Within PBEsol, CdBa2H6 (space group #225) is found to have an elastic constant C44 of 27.33 GPa, a Poisson's ratio (Hill average) of 0.221, a longitudinal speed of sound in a polycrystal of 3.841 km/s, a transverse speed of sound in a polycrystal of 2.299 km/s and an elastic Debye temperature of 311.7 K.

Hf5Ti2C7 (space group #160) was studied in PET-OMat-S+D3(BJ) (machine-learned potential), where its elastic constant C44 equals 63.49 GPa, its Poisson's ratio (Hill average) equals 0.389, its longitudinal speed of sound in a polycrystal equals 4.815 km/s, its transverse speed of sound in a polycrystal equals 2.050 km/s and its elastic Debye temperature equals 281.6 K.

GaSc2YC (space group #123) was studied in SevenNet-l3i5 (machine-learned potential), where its elastic constant C44 equals 37.25 GPa, its Poisson's ratio (Hill average) equals 0.255, its longitudinal speed of sound in a polycrystal equals 5.979 km/s, its transverse speed of sound in a polycrystal equals 3.431 km/s and its elastic Debye temperature equals 420.3 K.

Ca2RbO6I (space group #148) was studied in PBEsol, where its elastic constant C44 equals 33.13 GPa, its highest zone-centre vibration of the computed cell equals 713.8 cm⁻¹, its Poisson's ratio (Hill average) equals 0.275, its longitudinal speed of sound in a polycrystal equals 5.209 km/s, its transverse speed of sound in a polycrystal equals 2.901 km/s and its elastic Debye temperature equals 384.7 K.

Within EAM (force field), Al3Co2 (space group #164) is found to have an elastic constant C44 of 27.24 GPa, a Poisson's ratio (Hill average) of 0.385, a longitudinal speed of sound in a polycrystal of 5.389 km/s, a transverse speed of sound in a polycrystal of 2.327 km/s and an elastic Debye temperature of 314.0 K.

AlEr2La (space group #123) was studied in MACE-MPA-0 (machine-learned potential), where its elastic constant C44 equals 42.24 GPa, its Poisson's ratio (Hill average) equals 0.247, its longitudinal speed of sound in a polycrystal equals 3.514 km/s, its transverse speed of sound in a polycrystal equals 2.038 km/s and its elastic Debye temperature equals 220.9 K.

Within Stillinger-Weber (force field), ZnHg2Cd2S5 (space group #160) is found to have an elastic constant C44 of 28.91 GPa, a Poisson's ratio (Hill average) of 0.301, a longitudinal speed of sound in a polycrystal of 4.424 km/s, a transverse speed of sound in a polycrystal of 2.360 km/s and an elastic Debye temperature of 272.7 K.

ScK2RbCl6 (space group #148) was studied in PBEsol, where its elastic constant C44 equals 6.62 GPa, its highest zone-centre vibration of the computed cell equals 281.1 cm⁻¹, its energy of mixing from K3ScCl6 and Rb3ScCl6 in the R-3 structure equals 5.982 meV/atom, its Poisson's ratio (Hill average) equals 0.325, its longitudinal speed of sound in a polycrystal equals 3.357 km/s and its transverse speed of sound in a polycrystal equals 1.711 km/s.

MoCu2Br6 (space group #148) was studied in HSE06+D3(BJ), where its elastic constant C44 equals 6.78 GPa, its largest spin moment on one atom equals 1.671 μB and its Poisson's ratio (Hill average) equals 0.314.

Within PET-OMat-S+D3(BJ) (machine-learned potential), BiBaRb (space group #129) is found to have an elastic constant C44 of 4.43 GPa, a Poisson's ratio (Hill average) of 0.309, a longitudinal speed of sound in a polycrystal of 2.198 km/s, a transverse speed of sound in a polycrystal of 1.155 km/s and an elastic Debye temperature of 102.8 K.

SnInCu2Au2 (space group #107) was studied in MACE-MPA-0 (machine-learned potential), where its elastic constant C44 equals 21.07 GPa, its Poisson's ratio (Hill average) equals 0.383, its longitudinal speed of sound in a polycrystal equals 3.103 km/s, its transverse speed of sound in a polycrystal equals 1.353 km/s and its elastic Debye temperature equals 171.5 K.

Ta3W2Ti (space group P4/mmm) was studied in EAM (force field), where its elastic constant C44 equals 108.2 GPa, its Poisson's ratio (Hill average) equals 0.318, its longitudinal speed of sound in a polycrystal equals 4.471 km/s, its transverse speed of sound in a polycrystal equals 2.312 km/s and its elastic Debye temperature equals 299.1 K.

Within PBEsol, BeMgGe2Sb4 (space group #82) is found to have an elastic constant C44 of 30.91 GPa, a Poisson's ratio (Hill average) of 0.289, a longitudinal speed of sound in a polycrystal of 4.078 km/s, a transverse speed of sound in a polycrystal of 2.221 km/s and an elastic Debye temperature of 243.1 K.

Within PET-OMat-S (machine-learned potential), HfTaNbC3 (space group P-3m1) is found to have an elastic constant C44 of 206.3 GPa, a Poisson's ratio (Hill average) of 0.232, a longitudinal speed of sound in a polycrystal of 6.667 km/s, a transverse speed of sound in a polycrystal of 3.938 km/s and an elastic Debye temperature of 572.4 K.

CdAl4As4S (space group R3m) was studied in SevenNet-l3i5 (machine-learned potential), where its elastic constant C44 equals 23.73 GPa, its Poisson's ratio (Hill average) equals 0.308, its longitudinal speed of sound in a polycrystal equals 5.075 km/s, its transverse speed of sound in a polycrystal equals 2.672 km/s and its elastic Debye temperature equals 308.4 K.

Au2PtY (space group #123) was studied in PET-OMAD-S (machine-learned potential), where its elastic constant C44 equals 26.47 GPa, its Poisson's ratio (Hill average) equals 0.411, its longitudinal speed of sound in a polycrystal equals 3.397 km/s, its transverse speed of sound in a polycrystal equals 1.319 km/s and its elastic Debye temperature equals 169.4 K.